| Crystal | Space group | Case | Method | Total energy per atom referenced to zero strain [meV atom⁻¹] | Axial stress under uniaxial loading (tensile positive) [GPa] |
|---|---|---|---|---|---|
| GeSc₂Se₂Te₂ | Imm2, #44 | +1% [010] uniaxial strain, lateral dimensions fixed | PBEsol | 0.978 | 1.441 |